InGaO3 (R-3, #148), hole self-trapping by r²SCAN -> hopping barrier 0.09 eV